Computed values

r2SCAN ΔSCF run on amorphous InGaZnO4, In atom (with a share of the trapped electrons; neighbours O at 2.06, 2.10, 2.20 and 2.35 Å; nearest metal Ga at 2.63 Å; 2.16 Å from the defect) at an O vacancy (charge 0; the missing O was bonded to 1 In and 2 Ga; nearest metals Ga at 1.9 Å, In at 2.2 Å, Ga at 3.0 Å, In at 3.0 Å and Zn at 3.5 Å) (remark: not checked against measurements; a learned potential made the glass; includes a lasting rearrangement of the glass) finished: ΔEB(In 3d) with respect to the pristine-film In average = -0.40 eV
rev-vdW-DF2//r2SCAN+rVV10 run on SiOCH, modeled as methylated amorphous SiO₂ with 2.8 Si-CH₃ and 1.4 OH per nm², reaction OH* + OctPO3H2 → C8H18O3P* + H2O (OctPO3H2 = octylphosphonic acid), in-plane cell area 2.90 nm² (remark: r2SCAN+rVV10 missed its lab check on barriers; one patch of a glass that a learned potential made; the slab may have a lower form) finished: barrier height measured from the adsorbed state = 0.79 eV, ETS relative to the separated reactants = -0.59 eV